alpha-quartz silica (space group P3221), carbon interstitial (C_{i}), total spin moment of 0 μB in the +2 charge state and 1 μB in the +1 charge state by r²SCAN (remark: the same atoms are lower as another defect; a lower electronic state was found; one charge is never the lowest (negative U); one vibration describes it poorly; such values missed their lab check) → Huang-Rhys parameter for charge state +2, from the relaxed geometry of charge state +1 54, effective mode energy in charge state +2, one-dimensional +2/+1 configuration coordinate 57 meV, Huang-Rhys parameter for charge state +1, from the relaxed geometry of charge state +2 45, effective mode energy in charge state +1, one-dimensional +2/+1 configuration coordinate 49 meV
clean Ru(0001), TiCl4 adsorbed, simulation cell cross-section 1.01 nm² by r2SCAN+rVV10 → shortest titanium–ruthenium distance, from the molecule to the surface 2.19 angstrom, shortest chlorine–ruthenium distance, from the molecule to the surface 2.50 angstrom, maximum fractional increase in the molecule's Ti-Cl bond length upon adsorption 14 %, Bader net charge of the adsorbate -0.73 e
isolated HfO2(110) slab of 5 cation layers cleaved from the bulk polar orthorhombic Pmn21 phase, indexed with a = 3.4 Å, b = 5.1 Å, c = 3.8 Å, coverage of 2 H2O per 47 Å² on each surface by one-shot HSE06 on r2SCAN+rVV10 orbitals and geometries (remark: not checked against measurements; sensitive to the arrangement of H; the k-mesh can miss a band edge) → electron affinity (EA) from the bulk conduction band minimum, higher-vacuum-level face 2.09 eV, electron affinity from the bulk CBM at the surface with the lower vacuum level 2.06 eV
amorphous InGaZnO4, O atom (neighbours Ga at 1.85 Å (which has 4 O), In at 2.15 Å (6 O), In at 2.37 Å (4 O), In at 2.44 Å (4 O); 3.06 Å from the defect) at an O vacancy (charge 0; the missing O was bonded to 2 In and 1 Zn; nearest metals In at 1.7 Å, In at 2.0 Å, Zn at 2.6 Å, Ga at 3.4 Å and Ga at 3.7 Å) by LAK ΔSCF on r2SCAN geometries (remark: not checked against measurements; a learned potential made the glass) → ΔEB(O 1s) with respect to the pristine-film O average -0.69 eV
gas-phase reaction GaH2Cl → GaHCl + H by a collision-limit estimate on CCSD(T)//PBE0-D3(BJ) (remark: not checked against measurements) → maximum possible log10 k∞ at 200 °C, k∞ in s⁻¹ -19.9, maximum possible log10 k∞ at 300 °C, k∞ in s⁻¹ -13.4, maximum possible log10 k∞ at 400 °C, k∞ in s⁻¹ -8.9
reaction BCl(g) → B(g) + Cl(g) by CCSD(T)//ωB97X-D3(BJ) (remark: not checked against measurements) → bond strength (BDE, 0 K) 5.21 eV
reaction cyclo[CH2CH2CH2CHCHCH]* → chd* + H* on Si-terminated tetragonal WSi2(112), chd: 1,3-cyclohexadiene by rev-vdW-DF2 (remark: this method missed its lab check; the barrier may be too low, as DFT didn't follow the whole path) → barrier height from the adsorbed reactant to the transition state 0.80 eV
aqueous Si–N hydrolysis assisted by H3PO4 at the SiF-NH corner site of a Si4(NH)6 cage cluster model of silicon nitride with the remaining corners capped by H, 3 additional explicit H₂O, etchant at 1 mol L⁻¹, associative reaction path by ωB97M-V/C-PCM//B3LYP-D4 (remark: this method missed its lab check; ωB97M-V's Si-N barriers are far below those from measured etch rates) → activation free energy at 25 °C (largest rise from the reactants or any earlier minimum) 33.7 kJ mol⁻¹, log10(k_Eyring/s⁻¹) per bond at 25 °C with 1 mol/L etchant 6.9
Mo(110)-(2×1)-O (θ = 1/2, 3-fold hollow sites), surface O atom (bonded to 3 Mo, and to Al of the adsorbate; 0.2 Å above the adsorbate-free surface's top heavy atom; one of 2 alike) beside reacted AlEt3 (split into C4H10Al (on O) and C2H5 (on Mo)), adsorbed at an areal density of 0.89/nm² by r2SCAN on r2SCAN+rVV10 geometries (remark: other products may be lower) → Q_Bader of O (ground state) -1.33 e, Q_Bader of O (final state, incl. core-hole charge) -0.88 e, peak-to-peak variation of the initial-state oxygen 1s shift among like atoms 0.13 eV
aqueous ligand substitution [WO2(OH)2(H2O)2] + H3PO4 → [WO2(H2PO4)(OH)(H2O)2] + H2O, ligand, in any protonation state: phosphate by ωB97M-V/C-PCM//B3LYP-D4 with no outer waters (remark: not checked against measurements, and ωB97M-V/SMD's mean absolute error on binding constants is 8.1 log units) → log K value for the reaction at 25 °C 2.6
gas-phase silyl group transfer between Al(CH3)2Cl and Si2H6 producing Al(SiH3)(CH3)2 and SiH3Cl by transition-state theory with Eckart tunneling on ωB97M-V//ωB97X-D3(BJ) (remark: not checked against measurements) → log₁₀ reaction probability per collision (100 °C, high-pressure limit) -25.5, log₁₀ reaction probability per collision (200 °C, high-pressure limit) -21.2, log₁₀ reaction probability per collision (300 °C, high-pressure limit) -18.4, log₁₀ reaction probability per collision (400 °C, high-pressure limit) -16.4
diamond-cubic Ge (space group Fd-3m), Ni on Ge's site by r2SCAN with HSE06 band edges (remark: an unsure finite-size correction; spin-orbit coupling matters here, and is left out; less sure for a partly filled d or f shell; a charge may not be stable; this method missed its lab check) → charge-state transition level (-1/-2) referenced to the VBM 0.61 eV, charge-state transition level (-1/-2) under the CBM 0.14 eV; vs measured: Ge (Fd-3m): defect level above the valence band 0.22 eV (for Ni, double acceptor, first ionization), defect level below the conduction band 0.3 eV (for Ni, second acceptor, -/2-, substitutional)
a free-standing (111) film of 5 cation layers cut from cubic (fluorite, Fm-3m) CeO2, with 3 H2O taken up on each face per 51 Å² cell by r2SCAN+rVV10 (remark: this method missed its lab check) → surface formation energy (mean of both faces, relative to the crystal and free H2O at 0 K) 0.29 J/m², ΔE_ads per H2O vs. the bare slab (exothermic if negative) -0.808 eV
gas-phase dissociative ionization e⁻ + ZrCl(NMe2)2 → Zr(NMe2)2⁺ + Cl + 2 e⁻ by PBE0-D3(BJ)//ωB97X-D3(BJ) (remark: not checked against measurements) → Eth (thermochemical, 0 K) 10.86 eV
amorphous In-Ga-Zn oxide (In:Ga:Zn = 2:1:1), O atom (bonded to 2 In and 2 Ga at 1.86 to 2.24 Å), defect-free, quenched sample 1 by HSE06 on r2SCAN geometries (remark: such values missed their lab check; a learned potential made the glass) → nuclear quadrupole coupling constant C_Q of ¹⁷O 2.98 MHz
amorphous SiO2 containing one OH for every six silicon atoms (simulated as Si36O75H6), one Ar atom, min.-energy site, 1 cell, d(center–nearest atom) = 3.29 Å in pristine glass, min. contact d(Ar···O) = 3.30 Å by r2SCAN on r2SCAN+rVV10 geometries (remark: not checked against measurements; the glass is a bond-switching model) → binding energy of the dissolved species in the host (free gas as zero, negative if bound) -0.07 eV
the gas-phase ligand exchange BBr3 + Zn(C2H5)2 → BBr2CH2CH3 + Zn(C2H5)Br by transition-state theory with Eckart tunneling on PW6B95-D3(BJ)//ωB97X-D3(BJ) (remark: not checked against measurements) → log10(k∞/cm³ molecule⁻¹ s⁻¹) at 100 °C -16.2, log10(k∞/cm³ molecule⁻¹ s⁻¹) at 200 °C -16.1, log10(k∞/cm³ molecule⁻¹ s⁻¹) at 300 °C -16.0, log10(k∞/cm³ molecule⁻¹ s⁻¹) at 400 °C -15.9
Si(100)-(2×1), with one H on each dimer atom, etch step (*O)2(*SiH)SiF + HF(g) + H2O(g) → (*O)(*SiH)SiF2 + *OH + H2O(g) (HF breaking the Si-O back bond, with H2O as the proton's relay; O inserted in two of its back bonds), 1.18 nm² cell by HSE06-D3(BJ)//r2SCAN+rVV10 with a CCSD(T) cluster correction (remark: r2SCAN+rVV10 missed its lab check on barriers) → E(TS) − E(adsorbed reactants) 0.90 eV, transition state energy ETS referenced to the free reactants 0.18 eV, activation energy of the reverse reaction starting from the adsorbed products 0.87 eV
the gas-phase dissociation FeCl2(CO)3⁺ → FeCl2(CO)2 + CO⁺ by ωB97M-V//ωB97X-D3(BJ) (remark: not checked against measurements; a ground state's spin is unsure) → ΔE_diss(0 K) 5.51 eV
N2H4* → NH2NH* + H* on Rh(111) precovered with 4.0 Cl/nm², cell cross-section 1.01 nm^2 by optB88-vdW//rev-vdW-DF2 (remark: not checked against measurements) → energy of reaction with all species adsorbed separately 0.09 eV
reactant complex of the gas-phase reaction Si(CH3)3(NHSi(CH3)3) + Si(OH)(CH3)(OSiH3)2 → Si(CH3)(OSiH3)2(OSi(CH3)3) + Si(CH3)3(NH2), singlet; second reactant: a molecular model of a silanol beside a methyl; surface modeled: a low-k organosilicate by ωB97M-V//ωB97X-D3(BJ) (remark: not checked against measurements) → enthalpy change from the free reactants at 298 K -41.1 kJ mol⁻¹
beta-Si3N4 (space group P63/m), interstitial Si, net spin 1 μB at charge +3 and 0 μB at charge +2, in a metastable form at charge +2 by HISS (remark: such values missed their lab check) → 0 K emission peak width (FWHM) for capture of a CBM electron by the +3 charge state 0.70 eV
gas-phase dissociation Se(NH2)(OiPr)⁺ → Se(OiPr) + NH2⁺ by ωB97M-V//ωB97X-D3(BJ) (remark: not checked against measurements; the ion is at best metastable) → ΔE_diss(0 K) 5.72 eV
superlattice built from repeated rutile TiO2/GeO2 (110) bilayers, 3 and 1 cation planes in turn, stress-free, space group Pmmm, the ideal rutile cell's axes a ≤ b by r2SCAN+rVV10 (remark: not checked against measurements) → lattice constant a 4.547 angstrom, b-axis lattice constant 4.547 angstrom, c 2.928 angstrom, Vf.u. 30.27 Å^3
AlN (aluminum nitride), substitutional scandium on the aluminum site (Sc_{Al}), charge state 0, orientational average by PBEsol (partly with r2SCAN force constants) + T-matrix and Boltzmann transport (remark: the same calculation in r2SCAN missed its lab check) → defect concentration for a 10% reduction in lattice thermal conductivity at 300 K 9.9e+18 cm⁻³, defect concentration for a 50% reduction in lattice thermal conductivity at 300 K 1.7e+20 cm⁻³
an adlayer of Cp on Mo/N-terminated β-Mo2N(001), 1.62 nm² cell by RPBE//rev-vdW-DF2 (remark: not checked against measurements) → average formation energy per adsorbate with respect to CH4 and H2 gases, 0.6 adsorbates/nm² 5.81 eV, average formation energy per adsorbate with respect to CH4 and H2 gases, 1.2 adsorbates/nm² 5.87 eV, average formation energy per adsorbate with respect to CH4 and H2 gases, 1.9 adsorbates/nm² 5.89 eV, average formation energy per adsorbate with respect to CH4 and H2 gases, 2.5 adsorbates/nm² 6.00 eV, average formation energy per adsorbate with respect to CH4 and H2 gases, 3.1 adsorbates/nm² 6.17 eV, average formation energy per adsorbate with respect to CH4 and H2 gases, 3.7 adsorbates/nm² 6.34 eV
phosphosilicate glass with one P to eight Si (modelled as Si32P4O74), reaction P=O + H2O → P(OH)-OH of one molecule with one P=O bond, at one 1.45 Å bond picked as typical, with the attacked P bonded to O at 1.45, O at 1.57, O at 1.57 and O at 1.58 Å, and the double bond's O to 1 P by PBE0-D3(BJ) on r2SCAN+rVV10 geometries (remark: the same calculation in r2SCAN+rVV10 missed its lab check on reaction energies; the glass is a bond-switching model) → ΔrE relative to the infinitely separated molecule and glass, negative if exoergic 0.40 eV
gas-phase reaction TaF5(NH2Me) → TaF5 + MeNH2 by a collision-limit estimate on ωB97M-V//PBE0-D3(BJ) (remark: not checked against measurements) → maximum possible log10 k∞ at 200 °C, k∞ in s⁻¹ 2.1, maximum possible log10 k∞ at 300 °C, k∞ in s⁻¹ 4.9, maximum possible log10 k∞ at 400 °C, k∞ in s⁻¹ 6.7
bare Pt(111), reaction MoCl5 → MoCl4* + Cl* at a full inhibitor layer of acetylacetone (enol) (bound by Hacac → C5H7O2* + ½ H2; 2.4 per nm²), less one molecule per cell,, 1.67 nm² cell, gas at 10 Pa by transition-state theory on rev-vdW-DF2//r2SCAN+rVV10 (remark: not checked against measurements; with estimated vibrations) → common logarithm of the rate coefficient for the reverse process (per second) at 400 °C 10.7
gas-phase dissociative ionization e⁻ + BEtCl2 → BEtCl + Cl⁺ + 2 e⁻ by r2SCAN-D4//ωB97X-D3(BJ) (remark: not checked against measurements) → Eth (thermochemical, 0 K) 18.12 eV
Σ37 (610)[001] symmetric tilt grain boundary in CsCl-type RuAl by r2SCAN + Landauer transport (remark: this method missed its lab check on pure metals' clean boundaries) → RA of the spin-up channel alone 1.21 fΩ m², RA_↓ 1.21 fΩ m²
gas-phase dissociative ionization e⁻ + B(allyl)Me2 → BMe2 + allyl⁺ + 2 e⁻ by B2GP-PLYP-D3(BJ)//ωB97X-D3(BJ) (remark: not checked against measurements) → Eth (thermochemical, 0 K) 11.65 eV